Relaxed structures from a DFT study of the gas-phase ligand exchange MoO2I2 + BCl3 → MoO2ClI + BCl2I

They can include metastable forms and fragments. Learned potentials proposed many of the starting structures.

An intermediate (1 B, 3 Cl, 2 I, 1 Mo and 2 O atoms, singlet), relaxed in ωB97X-D3(BJ):
9
pbc="F F F"
Mo 1.145 0.712 0.757
I 1.965 2.823 -0.535
I -1.12 -0.57 1.528
O 2.245 -0.488 0.48
O 1.393 1.218 2.321
Cl -3.141 -0.699 -1.181
B -1.429 -0.953 -0.798
Cl -0.71 -2.528 -1.185
Cl -0.348 0.485 -1.387
